1. T-phase (P42/nmc) ZrO2 (001) film with 6 layers of metal ions and vacuum on both sides, indexed with a = 3.6 Å, b = 3.6 Å, c = 5.2 Å, O adatoms in a peroxo configuration, 2 per 26 Å² cell on each face: LDA on r2SCAN+rVV10 geometries (remark: not checked against measurements; the bare film is only metastable) adsorption energy per O atom as peroxide, relative to the bare film and O2 (negative if favorable) -0.171 eV